Simulation summary

an individual Mg atom on the (111) surface of Al (no reaction with the surface) was studied in DFT-PBEsol (remark: the same calculation in r2SCAN+rVV10 missed its lab check), where its atomic binding energy to the surface, referenced to the atom in vacuum (positive if bound) equals 1.20 eV.

Within r2SCAN+rVV10, an Ir adatom on bare InP(110) (reactive adsorption included) (remark: this method missed its lab check; it reacts with the surface, and a lower structure may well be missing) is found to have an atomic binding energy to the surface, referenced to the atom in vacuum (positive if bound) of 6.34 eV.

a single Re adatom on bare Si(100), with buckled dimers (p(2×2)) (including any reaction with the surface) was studied in HSE06+D3(BJ)//r2SCAN+rVV10 (remark: the same calculation in r2SCAN+rVV10 missed its lab check; an atom lies within the surface; it reacts with the surface, and a lower structure may well be missing), where its atomic binding energy to the surface, referenced to the atom in vacuum (positive if bound) equals 7.05 eV.

Within DFT-PBEsol, an individual Ti atom on the (111) surface of Pt (no reaction with the surface) (remark: the same calculation in r2SCAN+rVV10 missed its lab check) is found to have an atomic binding energy to the surface, referenced to the atom in vacuum (positive if bound) of 7.36 eV.

Mg adatom on bare WC(0001), W-terminated (no reaction with the surface) was studied in RPBE (remark: the same calculation in r2SCAN+rVV10 missed its lab check), where its atomic binding energy to the surface, referenced to the atom in vacuum (positive if bound) equals 1.28 eV.

a lone magnesium adatom on a hexagonal BN monolayer (no reaction with the surface) was studied in rev-vdW-DF2 (remark: the same calculation in r2SCAN+rVV10 missed its lab check), where its atomic binding energy to the surface, referenced to the atom in vacuum (positive if bound) equals 0.15 eV.

a single Al adatom on bare C54-TiSi2(001) (no reaction with the surface) was studied in r2SCAN+rVV10 (remark: this method missed its lab check; rests on an intact structure that is metastable against reacting with the surface; the thin slab distorts; the surface is metastable, as it has a lower form), where its atomic binding energy to the surface, referenced to the atom in vacuum (positive if bound) equals 3.36 eV.

Within rev-vdW-DF2, one Ta atom adsorbed on clean p(2×2)-reconstructed Ge(100) with asymmetric dimers (reactive adsorption included) (remark: the same calculation in r2SCAN+rVV10 missed its lab check; may include a change of the surface itself; an atom lies within the surface; it reacts with the surface, and a lower structure may well be missing) is found to have an atomic binding energy to the surface, referenced to the atom in vacuum (positive if bound) of 7.32 eV.

an isolated Nb adatom on hydroxylated α-Al₂O₃(0001) with 15.3 bridging OH per nm² (no reaction with the surface) was studied in DFT-PBEsol (remark: the same calculation in r2SCAN+rVV10 missed its lab check; rests on an intact structure that is metastable against reacting with the surface; the program warned about an electronic state), where its atomic binding energy to the surface, referenced to the atom in vacuum (positive if bound) equals 1.45 eV.

a Nb adatom on bare RuO₂(110) (reactive adsorption included) was studied in r2SCAN+rVV10 (remark: this method missed its lab check; it reacts with the surface, and a lower structure may well be missing; the slab's magnetism may be an artefact), where its atomic binding energy to the surface, referenced to the atom in vacuum (positive if bound) equals 10.08 eV.

Within DFT-PBEsol, a Mn adatom on bare GaAs(110) (no reaction with the surface) (remark: the same calculation in r2SCAN+rVV10 missed its lab check) is found to have an atomic binding energy to the surface, referenced to the atom in vacuum (positive if bound) of 2.59 eV.

Within r2SCAN+rVV10, a single Re adatom on α-cristobalite SiO2(101) with 4.9 single silanols per nm² (no reaction with the surface) (remark: this method missed its lab check; rests on an intact structure that is metastable against reacting with the surface) is found to have an atomic binding energy to the surface, referenced to the atom in vacuum (positive if bound) of 0.43 eV.

Within r2SCAN+rVV10, Pt adatom on θ-TaN(0001) with 1 ML NH at the next N sites (no reaction with the surface) (remark: this method missed its lab check; the program warned about an electronic state; the slab's magnetism may be an artefact; an idealized termination) is found to have an atomic binding energy to the surface, referenced to the atom in vacuum (positive if bound) of 2.00 eV.

a Zn adatom on bare NiAl(110) (no reaction with the surface) was studied in RPBE (remark: the same calculation in r2SCAN+rVV10 missed its lab check), where its atomic binding energy to the surface, referenced to the atom in vacuum (positive if bound) equals 0.67 eV.

Within r2SCAN+rVV10, a single Ag_ad on W(110) + 0.5 ML O (2×1 adlayer in 3-fold hollows) (no reaction with the surface) (remark: this method missed its lab check) is found to have an atomic binding energy to the surface, referenced to the atom in vacuum (positive if bound) of 2.51 eV.

a single Zn adatom on 1L-MoTe₂ (no reaction with the surface) was studied in HSE06+D3(BJ)//r2SCAN+rVV10 (remark: the same calculation in r2SCAN+rVV10 missed its lab check), where its atomic binding energy to the surface, referenced to the atom in vacuum (positive if bound) equals 0.47 eV.